According to r2SCAN+rVV10, cubic YP(100) deposited on cubic TaN(100) has an interfacial work of separation of 1.46 J/m2, a shortest nearest-neighbor distance across the interface of 2.42 Å and a contact potential difference (CPD) of 0.929 eV. At the r2SCAN+rVV10 level, WC-type MoP(0001) deposited on hexagonal MoS2(0001) (remark: this method failed a lab check: work of separation) shows an interfacial work of separation of 2.53 J/m2. At the r2SCAN+rVV10 level, hexagonal Zn(0001) deposited on antifluorite K2Te(111) (remark: this method failed a lab check: work of separation) shows an interfacial work of separation of 0.350 J/m2. According to r2SCAN+rVV10, α-Ti3AlC2(0001) deposited on tetragonal Nb3B2(100) has an interfacial work of separation of 4.10 J/m2, a shortest nearest-neighbor distance across the interface of 2.17 Å and a contact potential difference (CPD) of 0.959 eV.